Computed values

DFT (r2SCAN) predicts that the (100) surface of SrSmAl3O7 (Cmm2) has a surface formation energy of 1.7 J m⁻².
DFT (r2SCAN) gives the (150) surface of LaCu4Si2 (Cmmm) a surface formation energy of 1.3 J m⁻².
DFT (r2SCAN) predicts that the (103̄) surface plane of Zr₆Co₂N (P2₁/c) (no spin) has a surface formation energy of 1.9 J m⁻².
DFT (r2SCAN) predicts that the (101) surface plane of calcium-ferrite-type CaGa₂O₄ has a surface formation energy of 1.4 J m⁻².
DFT (r2SCAN) predicts that the (201) surface of Ti2TaSi2 (P4/mbm) has a surface formation energy of 2.4 J m⁻².
DFT (r2SCAN) predicts that the (101̄1) surface plane of Sc₂ZnO (R3̄m) has a surface formation energy of 1.4 J m⁻².
DFT (r2SCAN) predicts that the (120) surface of Mg2CdZnS4 (Pmn21) has a surface formation energy of 0.5 J m⁻².
DFT (r2SCAN) predicts that the (001) surface of CeTiGe (I4/mmm) has a surface formation energy of 0.8 J m⁻².
DFT (r2SCAN) predicts that the (0001) surface plane of LiBi₉Si₆O₂₆ (P3) has a surface formation energy of 0.7 J m⁻².
DFT (r2SCAN) predicts that the (10-13) surface of WN2 (P6422) (remark: may be polar) has a surface formation energy of 1.6 J m⁻².
DFT (r2SCAN) gives the (21-30) surface of Ir2Sn3 (P63/mmc) a surface formation energy of 1.2 J m⁻².
r²SCAN+rVV10 predicts that the (010) surface plane of Sr₃Ga₂O₆ (P1) (remark: may be polar) has a surface formation energy of 1.2 J m⁻².
DFT (r2SCAN) gives the (112̄0) surface plane of iridium monoboride (P6̄m2) a surface formation energy of 2.3 J m⁻².
DFT (r2SCAN) gives the (100) surface of rock-salt VH (Fm-3m) a surface formation energy of 2.0 J m⁻².
r²SCAN+rVV10 predicts that the (101̄1) surface plane of NaRhSe₂ (P3̄m1) has a surface formation energy of 0.8 J m⁻².
DFT (r2SCAN) gives the (010) surface plane of Y₂Pt₄Ga₃ (Cmce) (another cut) a surface formation energy of 1.4 J m⁻².
DFT (r2SCAN) predicts that the (20-1) surface of Cu2TiTe3 (C2/m) has a surface formation energy of 0.1 J m⁻².
DFT (r2SCAN) gives the (112̄0) surface plane of ThIrGa (P6̄2m) a surface formation energy of 1.4 J m⁻².
DFT (r2SCAN) predicts that the (001) surface plane of Ba₇HfTa₈O₁₆N₈ (Pmm2) has a surface formation energy of 0.9 J m⁻².
r²SCAN+rVV10 predicts that the (102) surface plane of Ag₂GaBS₄ (I4̄) has a surface formation energy of 0.6 J m⁻².
DFT (r2SCAN) predicts that the (010) surface plane of CaY₂Ge₄O₁₂ (Cmme) (remark: may be polar) has a surface formation energy of 1.4 J m⁻².
DFT (r2SCAN) predicts that the (201) surface plane of Sc₇Pt₂S₂ (C2/m) has a surface formation energy of 1.1 J m⁻².
DFT (r2SCAN) gives the (101̄) surface plane of TaVC (P2/m) a surface formation energy of 3.0 J m⁻².
DFT (r2SCAN) gives the (311̄) surface plane of Pd₅S₂ (C2/c) a surface formation energy of 0.7 J m⁻².